First-principles data

At the r2SCAN meta-GGA level, Au5ZrMg4 (P4/mmm) shows an average QTAIM charge of Mg of 1.62 e, an average QTAIM charge of Zr of 1.57 e and an average QTAIM charge of Au of -1.61 e.
According to r2SCAN meta-GGA, Al2Os2LaB (P4/mmm) has an average QTAIM charge of La of 1.50 e, an average QTAIM charge of Os of -1.76 e, an average QTAIM charge of Al of 1.20 e and an average QTAIM charge of B of -0.37 e.
According to r2SCAN+rVV10, Bi2SeS2 (R-3m) has an average QTAIM charge of Bi of 1.26 e, an average QTAIM charge of Se of -0.91 e and an average QTAIM charge of S of -0.80 e.
According to r2SCAN meta-GGA, InZnMn2 (P4/mmm) has an average QTAIM charge of Mn of 0.34 e, an average QTAIM charge of Zn of -0.32 e and an average QTAIM charge of In of -0.37 e.
At the r2SCAN meta-GGA level, Dy5Ge3B (P63/mcm) shows an average QTAIM charge of Dy of 1.46 e, an average QTAIM charge of Ge of -1.87 e and an average QTAIM charge of B of -1.69 e.
According to r2SCAN meta-GGA, TaInSr2O6 (I4/m) has an average QTAIM charge of Sr of 1.64 e, an average QTAIM charge of In of 1.99 e, an average QTAIM charge of Ta of 3.00 e and an average QTAIM charge of O of -1.38 e.
At the r2SCAN+U level, FeMg30CaO32 (P4/mmm) shows an average QTAIM charge of Ca of 1.48 e, an average QTAIM charge of Mg of 1.74 e, an average QTAIM charge of Fe of 1.39 e and an average QTAIM charge of O of -1.72 e.
According to r2SCAN meta-GGA, AlIn2Pt2RhZr3 (Amm2) has an average QTAIM charge of Zr of 1.69 e, an average QTAIM charge of Rh of -2.09 e, an average QTAIM charge of Pt of -2.31 e, an average QTAIM charge of In of 0.00 e and an average QTAIM charge of Al of 1.64 e.
At the r2SCAN+rVV10 level, CuPS3 (R-3) shows an average QTAIM charge of Cu of 0.74 e, an average QTAIM charge of P of 1.32 e and an average QTAIM charge of S of -0.69 e.
According to r2SCAN+rVV10, C16H22N2O4S (P1) has an average QTAIM charge of C of 0.35 e, an average QTAIM charge of H of 0.07 e, an average QTAIM charge of O of -1.20 e, an average QTAIM charge of N of -1.28 e and an average QTAIM charge of S of 0.29 e.
According to r2SCAN meta-GGA, Co21Sc2B6 (Fm-3m) has an average QTAIM charge of Sc of 1.53 e, an average QTAIM charge of Co of 0.01 e and an average QTAIM charge of B of -0.56 e.
According to r2SCAN+rVV10, K4LiPa3Se8 (R-3m) has an average QTAIM charge of K of 0.79 e, an average QTAIM charge of Li of 0.91 e, an average QTAIM charge of Pa of 2.03 e and an average QTAIM charge of Se of -1.27 e.
According to r2SCAN meta-GGA, disilver dichromate (P-1) has an average QTAIM charge of Ag of 0.88 e, an average QTAIM charge of Cr of 2.17 e and an average QTAIM charge of O of -0.87 e.
According to r2SCAN meta-GGA, AlMg2Ca (Cmcm) has an average QTAIM charge of Ca of 1.31 e, an average QTAIM charge of Mg of 0.84 e and an average QTAIM charge of Al of -2.98 e.
At the r2SCAN+rVV10 level, FeBa2Se3 (Pnma) shows an average QTAIM charge of Ba of 1.44 e, an average QTAIM charge of Fe of 0.86 e and an average QTAIM charge of Se of -1.24 e.
According to r2SCAN+rVV10, IrLa2Br (R-3m) has an average QTAIM charge of La of 1.44 e, an average QTAIM charge of Ir of -2.03 e and an average QTAIM charge of Br of -0.85 e.